Calculated properties

[RPBE] fcc Cu(111) / Al3W-terminated P6322 Al5W(10-10) junction, listed from the bottom up, matched at 8:1 surface cells, strained by up to 1.9%, each crystal's close-packed rows turned from the last one's by 8° (remark: the same calculation in r2SCAN missed its lab check; an idealized interface): work of adhesion (between the lower Cu and the upper Al5W) = 2.23 J/m²
[GGA-PBEsol] the fcc Cu(111) / 15 atomic planes of Ta-terminated rock-salt TaN(111) / fcc Cu(111) junction, listed from the bottom up, matched at 13:9:13 surface cells, strained by up to 1.5%, each crystal's close-packed rows turned from the last one's by 14° then 14°, the two leads twinned (remark: the same calculation in r2SCAN missed its lab check; an idealized interface): work of adhesion (between the TaN and the upper Cu) = 4.31 J/m²
[RPBE] hcp Ru(0001) / Pmmn Cu3Al(100) junction, listed from the bottom up, matched at 4:1 surface cells, strained by up to 2.6%, close-packed rows parallel (remark: the same calculation in r2SCAN missed its lab check; an idealized interface): work of adhesion (between the lower Ru and the upper Cu3Al) = 3.19 J/m²
[r²SCAN] the hcp Ru(0001) / Al-terminated θ-CuAl2(110) junction, listed from the bottom up, matched at 13:4 surface cells, strained by up to 0.8%, each crystal's close-packed rows turned from the last one's by 14° (remark: this method missed its lab check; an idealized interface): work of adhesion (between the lower Ru and the upper CuAl2) = 3.12 J/m²
[GGA-PBEsol] fcc Cu(111) / D022 Al3Hf(112) junction, listed from the bottom up, matched at 15:3 surface cells, strained by up to 3%, each crystal's close-packed rows turned from the last one's by 11° (remark: the same calculation in r2SCAN missed its lab check; an idealized interface): work of adhesion (between the lower Cu and the upper Al3Hf) = 2.99 J/m²
[r²SCAN+rVV10] coincidence interface of Mo(110) with Ti-terminated TiN(111), matched at 14:13 surface cells, rotated by 0.8°, TiN strained by 0.2% and -2.7% (remark: the same calculation in r2SCAN missed its lab check; an idealized interface): work of adhesion = 5.68 J/m²
[GGA-PBEsol] C54 TiSi2(001) / fcc Rh(111) junction, listed from the bottom up, matched at 1:3 surface cells, strained by up to 1.3%, close-packed rows parallel, with a the shortest axis and c the longest (remark: the same calculation in r2SCAN missed its lab check; an idealized interface): work of adhesion (between the lower TiSi2 and the upper Rh) = 5.31 J/m²
[r²SCAN] Ti-terminated rock-salt TiN(111) / L12 Al3Sc(111) junction, listed from the bottom up, matched at 4:1 surface cells, strained by up to 1.8%, close-packed rows parallel (remark: this method missed its lab check; an idealized interface): work of adhesion (between the lower TiN and the upper Al3Sc) = 3.92 J/m²
[GGA-PBEsol] the fcc Ir(111) / 1 atomic plane of rock-salt TiN(001) / fcc Ir(111) junction, listed from the bottom up, matched at 16:11:16 surface cells, strained by up to 2.4%, each crystal's close-packed rows turned from the last one's by 4° then 4°, the two leads aligned (remark: the same calculation in r2SCAN missed its lab check; an idealized interface): work of adhesion (between the TiN and the upper Ir) = 2.51 J/m²
[r²SCAN] Ru(0001)/IrAl(110) junction between hcp Ru and CsCl-type IrAl, listed from the bottom up, matched at 10:5 surface cells, strained by up to 2.4%, close-packed rows parallel (remark: this method missed its lab check; an idealized interface): work of adhesion (between the lower Ru and the upper IrAl) = 4.17 J/m²
[GGA-PBEsol] interface between N-terminated rocksalt TiN(111) and fcc Rh(111), listed from the bottom up, matched at 7:9 surface cells, strained by up to 0.9%, each crystal's close-packed rows turned from the last one's by 19° (remark: the same calculation in r2SCAN missed its lab check; an idealized interface): work of adhesion (between the lower TiN and the upper Rh) = 2.48 J/m²
[RPBE] CsCl-type NiAl(110) / Ta-terminated rock-salt TaN(111) (7 atomic planes) / CsCl-type NiAl(110) junction, listed from the bottom up, matched at 8:11:8 surface cells, strained by up to 2.4%, each crystal's close-packed rows turned from the last one's by 8° then 8° (remark: the same calculation in r2SCAN missed its lab check; an idealized interface): work of adhesion (between the TaN and the upper NiAl) = 3.42 J/m²
[r²SCAN] the fcc Rh(111) / 4 atomic planes of bcc W(110) / fcc Rh(111) junction, listed from the bottom up, matched at 6:5:6 surface cells, strained by up to 2.6%, each crystal's close-packed rows turned from the last one's by 19° then 19°, the two leads twinned (remark: this method missed its lab check; an idealized interface; it has moments that may be an artifact): work of adhesion (between the W and the upper Rh) = 5.28 J/m²
[r²SCAN+rVV10] coincidence interface of tetragonal MoSi2(110) with Ti(0001), matched at 4:9 surface cells, rotated by 0.1°, Ti strained by 2.8% and 2.5% (remark: the same calculation in r2SCAN missed its lab check; an idealized interface): work of adhesion = 4.46 J/m²
[RPBE] C40 TaSi2(0001) / 7 atomic planes of Ta-terminated rock-salt TaN(111) / C40 TaSi2(0001) junction, listed from the bottom up, matched at 3:7:3 surface cells, strained by up to 0.4%, each crystal's close-packed rows turned from the last one's by 17° then 17° (remark: the same calculation in r2SCAN missed its lab check; an idealized interface): work of adhesion (between the TaN and the upper TaSi2) = 4.21 J/m²
[RPBE] the bcc W(110) / 7 atomic planes of bcc Ta(110) / bcc W(110) junction, listed from the bottom up, strained by up to 2.7%, close-packed rows parallel (remark: the same calculation in r2SCAN missed its lab check; an idealized interface): work of adhesion (between the Ta and the upper W) = 5.67 J/m²